{"compound": "GaAu2Ti3", "space_group": "P4/mmm", "method": "r²SCAN", "electrons per atom (filled shells, Ga 4p)": 2.5, "band centre from the Fermi level (filled shells, Ga 4p) [eV]": -3.23}
{"compound": "Fe3PdPt6", "space_group": "P21/m", "method": "r²SCAN", "electrons per atom (filled shells, Fe 3d)": 6.5, "band centre from the Fermi level (filled shells, Fe 3d) [eV]": -3.56, "electrons per atom (filled shells, Pd 4d)": 9.3, "band centre from the Fermi level (filled shells, Pd 4d) [eV]": -2.68, "electrons per atom (filled shells, Pt 5d)": 9.0, "band centre from the Fermi level (filled shells, Pt 5d) [eV]": -3.54}
{"compound": "Ba4Lu6O13", "space_group": "Iba2", "method": "r²SCAN", "electrons per atom (filled shells, Ba 5p)": 5.9, "band centre from the valence band top (filled shells, Ba 5p) [eV]": -11.67, "electrons per atom (filled shells, Lu 5d)": 1.3, "band centre from the valence band top (filled shells, Lu 5d) [eV]": -3.15, "electrons per atom (filled shells, Lu 4f)": 14, "band centre from the valence band top (filled shells, Lu 4f) [eV]": -2.65}
{"compound": "AuKCs2O2", "space_group": "P42/mnm", "method": "r²SCAN+rVV10", "electrons per atom (filled shells, Cs 5p)": 5.9, "band centre from the valence band top (filled shells, Cs 5p) [eV]": -8.57, "electrons per atom (filled shells, K 3p)": 5.9, "band centre from the valence band top (filled shells, K 3p) [eV]": -14.68, "electrons per atom (filled shells, Au 5d)": 9.4, "band centre from the valence band top (filled shells, Au 5d) [eV]": -3.48}
{"compound": "Rh2FeMn3As3", "space_group": "Amm2", "method": "r²SCAN", "electrons per atom (filled shells, Mn 3d)": 5.5, "band centre from the Fermi level (filled shells, Mn 3d) [eV]": -3.39, "electrons per atom (filled shells, Fe 3d)": 6.8, "band centre from the Fermi level (filled shells, Fe 3d) [eV]": -2.81, "electrons per atom (filled shells, Rh 4d)": 8.4, "band centre from the Fermi level (filled shells, Rh 4d) [eV]": -2.94}
{"compound": "SnRhF6", "space_group": "P-1", "method": "r²SCAN", "electrons per atom (filled shells, F 2p)": 5.6, "band centre from the valence band top (filled shells, F 2p) [eV]": -5.25}
{"compound": "NiMgBr4", "space_group": "R-3m", "method": "r²SCAN+U+rVV10", "electrons per atom (filled shells, Ni 3d)": 8.3, "band centre from the valence band top (filled shells, Ni 3d) [eV]": -3.33, "electrons per atom (filled shells, Br 4p)": 5.6, "band centre from the valence band top (filled shells, Br 4p) [eV]": -1.94}
{"compound": "CaBa2AsO6", "space_group": "Fm-3m", "method": "r²SCAN", "electrons per atom (filled shells, Ba 5p)": 5.9, "band centre from the Fermi level (filled shells, Ba 5p) [eV]": -10.55, "electrons per atom (filled shells, As 4s)": 0.6, "band centre from the Fermi level (filled shells, As 4s) [eV]": -8.39, "electrons per atom (filled shells, As 4p)": 1.1, "band centre from the Fermi level (filled shells, As 4p) [eV]": -4.72}
{"compound": "C10H12Ag2N2O6S8", "space_group": "P21/c", "method": "r²SCAN+rVV10", "electrons per atom (filled shells, Ag 4d)": 9.9, "band centre from the valence band top (filled shells, Ag 4d) [eV]": -2.78, "electrons per atom (filled shells, C 2p)": 2.8, "band centre from the valence band top (filled shells, C 2p) [eV]": -6.19, "electrons per atom (filled shells, O 2p)": 4.5, "band centre from the valence band top (filled shells, O 2p) [eV]": -4.86}
{"compound": "Sn3PtBa3", "space_group": "C2/m", "method": "r²SCAN", "electrons per atom (filled shells, Sn 5p)": 3.4, "band centre from the Fermi level (filled shells, Sn 5p) [eV]": -1.86}
{"compound": "InBiBa2O6", "space_group": "Fm-3m", "method": "r²SCAN", "electrons per atom (filled shells, Ba 5p)": 5.9, "band centre from the valence band top (filled shells, Ba 5p) [eV]": -10.48, "electrons per atom (filled shells, Bi 6s)": 0.9, "band centre from the valence band top (filled shells, Bi 6s) [eV]": -8.50, "electrons per atom (filled shells, Bi 6p)": 1.1, "band centre from the valence band top (filled shells, Bi 6p) [eV]": -3.82}
{"compound": "In2Ir3Hf2", "space_group": "R-3m", "method": "r²SCAN", "electrons per atom (filled shells, Hf 5d)": 2.9, "band centre from the Fermi level (filled shells, Hf 5d) [eV]": -3.40, "electrons per atom (filled shells, Ir 5d)": 8.0, "band centre from the Fermi level (filled shells, Ir 5d) [eV]": -3.16, "electrons per atom (filled shells, In 5s)": 1.1, "band centre from the Fermi level (filled shells, In 5s) [eV]": -6.57}
{"compound": "Fe3Ba5F19", "space_group": "I4/m", "method": "r²SCAN+U", "electrons per atom (filled shells, Ba 5p)": 5.9, "band centre from the valence band top (filled shells, Ba 5p) [eV]": -9.12, "electrons per atom (filled shells, Fe 3d)": 5.5, "band centre from the valence band top (filled shells, Fe 3d) [eV]": -5.08, "electrons per atom (filled shells, F 2p)": 5.8, "band centre from the valence band top (filled shells, F 2p) [eV]": -2.02}
{"compound": "Al2Fr2As2O7", "space_group": "Imm2", "method": "r²SCAN", "electrons per atom (filled shells, Al 3p)": 0.8, "band centre from the valence band top (filled shells, Al 3p) [eV]": -3.96, "electrons per atom (filled shells, As 4s)": 1.2, "band centre from the valence band top (filled shells, As 4s) [eV]": -6.95, "electrons per atom (filled shells, As 4p)": 1.8, "band centre from the valence band top (filled shells, As 4p) [eV]": -3.79}
{"compound": "Y2CrAlC", "space_group": "P4/mmm", "method": "r²SCAN", "electrons per atom (filled shells, C 2p)": 3.4, "band centre from the Fermi level (filled shells, C 2p) [eV]": -3.08}
{"compound": "Ga2Cd3HgY3", "space_group": "P-62m", "method": "r²SCAN", "electrons per atom (filled shells, Ga 4s)": 1.3, "band centre from the Fermi level (filled shells, Ga 4s) [eV]": -6.23, "electrons per atom (filled shells, Ga 4p)": 3.0, "band centre from the Fermi level (filled shells, Ga 4p) [eV]": -1.82}